## CaMn2SnO6 (R3), Co substituting for Mn (site 2 of 2), 1 in 8
r2SCAN+rVV10 results
total spin moment ms of the cell: 30 μ_B
largest local magnetic moment (spin contribution): 4.059 μ_B

## Zr3Ti3GeSi2 (P-62m)
DFT (PBEsol) results
electronic DOS in a window of about ±0.4 eV centered on the Fermi energy: 0.750 states/eV per atom